DFT results

With r²SCAN, we obtain for rhombohedral Mg₂Nb₂O₈Sr in R3m a hole mass (harmonic mean over directions) of 2.129 m_e. With PET-OMat-S (machine-learned potential), we obtain for orthorhombic CsHg₂InTe₄ in I222 a shear modulus (Hill average) of 4.88 GPa, a Young's modulus (Hill average) of 12.36 GPa, a Poisson's ratio (Hill average) of 0.267, a longitudinal speed of sound in a polycrystal of 1.679 km/s, a transverse speed of sound in a polycrystal of 0.947 km/s and an elastic Debye temperature of 88.66 K. Calculations on hexagonal Ga₂Ni₂Pb in P6₃/mmc with r²SCAN yield a volume of 16.5 Å³ per atom. With PET-OMAD-S (machine-learned potential), we obtain for delafossite CuO₂Y in R3̄m ((101̄0) in-plane biaxial strain of +2.4%, no out-of-plane cell relaxation) an energy relative to the unstrained cell of 16.71 meV/atom and a mean in-plane stress, positive in tension of 6.960 GPa. With GGA-PBEsol, we obtain for hexagonal Ni₇V in P6̄m2 (at the lattice parameters of HfNi₇) an elastic constant C44 of 53.33 GPa, a largest spin moment on one atom of 0.234 μB, a Poisson's ratio (Hill average) of 0.309, a longitudinal speed of sound in a polycrystal of 5.442 km/s, a transverse speed of sound in a polycrystal of 2.863 km/s and an elastic Debye temperature of 422.8 K. Calculations on rhombohedral NaCl₃ (sodium trichloride) in R3̄m (uniaxial strain ε = +0.5% along [11̄00]) with HSE06 (remark: doubtful) yield a hole mass (harmonic mean over directions) of 2.287 m_e. Calculations on rhombohedral AlGa₂In₄P₇ in R3m with SCAN+rVV10 yield an electron effective mass of 0.12 electron masses. Calculations on monoclinic C₃H₅AuClN in P2₁/m (external pressure of 0.5 GPa) with r2SCAN+D3(BJ) yield a volume of 11.6 Å³ per atom. With GLLB-SC, we obtain for tetragonal ordered Si₀.₅Ge₀.₅O₂ in I4̄ ([100], [001] shear strain component = +3.6%) an electron effective mass of 0.61 electron masses. Calculations on tetragonal Cu₂HfRh₄Si in P4/mmm with MACE-MPA-0 (machine-learned potential) yield a volume of 14.0 Å³ per atom. With rev-vdW-DF2, we obtain for trigonal HfSe₆Zr₂ in P3̄1c an energy relative to the P-31m order with 67% unlike pairs of -0.018 meV/atom. With HSE06, we obtain for orthorhombic LaN₂OTa in Fmmm (uniaxial strain ε = -1.5% along [100]) (remark: doubtful) a hole mass (harmonic mean over directions) of 0.321 m_e.